* BaSeCl (No. 12): r2SCAN V/N 31.2 Å³ per atom
* AlMo4Ti (No. 12): PBEsol+DMFT largest persistent d-electron local moment in the paramagnet 0.094 μ_B, largest instantaneous d-shell moment m_inst 1.751 μ_B, QP mass enhancement 1.110
* Pb3In4O9 (R32), on the lattice of Ba3In4O9: LAK calculated bandgap energy 2.38 eV
* CoPd5Si3 (I-4m2): PET-OMat-S (machine-learned potential) lowest zone-center optical phonon frequency (negative if imaginary) 80.89 cm^-1